Calculated properties

* CdI2-type HfS$_{2}$, +3.38% shear strain between [1-100] and [11-20]: PET-OMAD-S+D3(BJ) (machine-learned potential) strain energy per atom 4.131 meV/atom, σ$_{shear}$ 1.944 GPa
* SnSi5Ge6 (P3m1), +3% biaxial strain in the (0001) plane: PET-OMat-S (machine-learned potential) strain energy per atom 18.85 meV/atom, average in-plane stress (tensile positive) 4.109 GPa
* V$_{3}$Mn$_{3}$Sn$_{2}$ (Pm, #6), +2% uniaxial strain along [010], other dimensions held: MACE-MPA-0 (machine-learned potential) strain energy per atom 3.303 meV/atom, longitudinal stress in uniaxial tension (+) or compression (−) 3.479 GPa
* LiAlH4 (P-43m), +1.5% biaxial strain in the (110) plane: GGA-PBE strain energy per atom 0.643 meV/atom, average in-plane stress (tensile positive) 0.611 GPa
* ScCu$_{2}$AlO$_{4}$ (C2/m, #12), +1.5% biaxial strain in the (001) plane, other dimensions held: SevenNet-l3i5 (machine-learned potential) strain energy per atom 6.396 meV/atom, average in-plane stress (tensile positive) 5.677 GPa
* Pd3Bi2Se2 (C2/m), +2% biaxial strain in the (010) plane: MACE-MPA-0 (machine-learned potential) strain energy per atom 4.321 meV/atom, average in-plane stress (tensile positive) 1.424 GPa
* δ′-Ti$_{2}$N, -1% biaxial strain in the (100) plane: GFN1-xTB (tight binding) strain energy per atom 0.920 meV/atom, average in-plane stress (tensile positive) -1.754 GPa
* Al$_{4}$PSb$_{3}$ (P-4m2, #115), +3% shear strain between [001] and [110]: PET-MAD-S 1.6 (machine-learned potential) strain energy per atom 3.007 meV/atom, σ$_{shear}$ 1.227 GPa
* Fe$_{5}$Co$_{4}$Ni (Cmmm, #65), +0.8% biaxial strain in the (001) plane: EAM (force field) strain energy per atom 0.509 meV/atom, average in-plane stress (tensile positive) 0.899 GPa
* alpha-quartz SiO$_{2}$, +1% uniaxial strain along [0001]: MACE-MPA-0 (machine-learned potential) strain energy per atom 0.375 meV/atom, longitudinal stress in uniaxial tension (+) or compression (−) 0.907 GPa
* GeSiO$_{4}$ (Cmmm, #65), -2% biaxial strain in the (001) plane: rigid-ion Morse (force field) strain energy per atom 11.34 meV/atom, average in-plane stress (tensile positive) -10.70 GPa
* MnFe$_{7}$ (P2/m, #10), +3% biaxial strain in the (001) plane, other dimensions held: PET-OMat-S (machine-learned potential) strain energy per atom 21.63 meV/atom, average in-plane stress (tensile positive) 9.813 GPa
* cubic Cs3AlF6 (Fm-3m), +0.5% uniaxial strain along [110]: GGA-PBEsol strain energy per atom 0.047 meV/atom, longitudinal stress in uniaxial tension (+) or compression (−) 0.067 GPa
* HfZrSe4, sheet, +1.6% biaxial strain in its plane: GGA-PBEsol strain energy per atom 5.112 meV/atom, average in-plane stress σ$_{2D}$ (+ tensile, − compressive) 1.253 N/m
* GaInAsSb (Pmm2, #25), +6.75% shear strain between [100] and [010]: PBE+D3 strain energy per atom 7.249 meV/atom, σ$_{shear}$ 1.194 GPa
* InGa$_{3}$O$_{6}$ (Cm, #8), +3.6% biaxial strain in the (100) plane, other dimensions held: GGA-PBE (remark: doubtful) strain energy per atom 26.28 meV/atom